crystal; symmetry; case; functional; remark; result
Si₂N₂O; Cmc2₁; Al–H defect pair (Al_Si–Hᵢ), charge 0; r2SCAN; such values missed their lab check; "O 1s XPS binding energy shift from the pristine host (initial-state approximation, one atom 3.5 Å away from the defect center) 0.49 eV; N 1s XPS binding energy shift from the pristine host (initial-state approximation, one atom 3.6 Å away from the defect center) 0.23 eV; Si 2p XPS binding energy shift from the pristine host (initial-state approximation, one atom 3.7 Å away from the defect center) -0.36 eV; Si 2p XPS binding energy shift from the pristine host (initial-state approximation, one atom 4.1 Å away from the defect center) -0.27 eV"
[SnCl(OH)₅]²⁻ dissolved in water; -; octahedral, singlet; B3LYP-D4/C-PCM with no outer waters; -; "O–H bond length of the H with the most positive partial charge 0.970 Å; ZPE correction 167.7 kJ/mol; coordination number of Sn 6"
shorted Al₀.₆₇Sc₀.₃₃N thin-film capacitor (wurtzite structure, (0001) orientation) with ZrB₂(0001) electrodes terminated by boron; -; 8 cation planes thick, ordered alloy with zigzag chains of the rarer cation, AlB2-type ZrB2 strained to fit the film, abrupt single-domain model; PBEsol with a finer k-mesh on r2SCAN+rVV10 geometries; the same calculation in HSE06 missed its lab check; "conduction-band offset from the electrode Fermi level (P away from the interface) 1.01 eV; n-type Schottky barrier with polarisation pointing towards the interface 1.94 eV; φBp at the interface where P points from the electrode into the film 2.02 eV; Φp (P pointing toward the interface) 1.08 eV"
amorphous oxide of Ga and Zn in the atomic ratio 1:1; -; "O vacancy (charge +1; the missing O was bonded to 2 Ga and 2 Zn; nearest metals Zn at 1.9 Å, Ga at 2.0 Å, Ga at 2.5 Å, Zn at 2.6 Å and Zn at 3.1 Å)"; HSE06; "not checked against measurements; a learned potential made the glass"; E(q) − [E(q+1) + E(q−1)]/2 (positive means charge state q is never stable) 0.85 eV
a-InGaZnO (In:Ga:Zn = 1:1:4); -; "In atom (bonded to 5 O; 3.75 Å from the defect) at interstitial H (charge -1; as a hydroxyl; nearest metals Zn at 2.3 Å, In at 2.6 Å, Ga at 2.7 Å, In at 2.8 Å and Ga at 2.8 Å)"; LAK on r2SCAN geometries; "such values missed their lab check, which had only other elements; a learned potential made the glass; it may ionize in a larger cell; metals trap two of the electrons, and in HSE06 such forms are almost never as stable as charge +1"; ¹¹⁵In nuclear quadrupole coupling constant (C_Q) -221 MHz
polar o-phase (Pca21) Hf₀.₅Zr₀.₅O₂ (101) film with 8 layers of metal ions and vacuum on both sides; -; polar axis c, Hf and Zr in alternate planes, with 2 × (O replaced by 2 F) on each face per 37 Å² cell; r2SCAN+rVV10; "not checked against measurements; it may have no barrier to the lower form; only metastable"; distance between cation planes 7 and 8, counting from the positively polarised side 1.742 Å
MgO; -; B–Na defect pair (B_Mg–Na_Mg), charge 0, Cs symmetry; r2SCAN; -; "average B–O bond length over 3 bonds to the defect B 1.408 Å; average Na–O bond length over 3 bonds to the defect Na 2.163 Å; total spin moment m_spin 0 μ_B"
clean W(110) surface; -; "reaction Si2Cl6 → Si2Cl5* + Cl* at a full inhibitor layer of (dimethylamino)trimethylsilane (bound by SiMe3(NMe2) → SiC5H14N* + ½ H2; 2.0 per nm²), 1.48 nm² cell, gas at 10 Pa"; transition-state theory on optB88-vdW//r2SCAN+rVV10; "not checked against measurements; from a constrained structure, not a true saddle; the inhibitors move aside, over an unknown barrier; the rate leaves out the wait in a deeper state, so may be far too fast; the top may be a constrained point on the way into the layer; with estimated vibrations"; log10 of the rate constant from the adsorbed state in s⁻¹ at 400 °C 1.1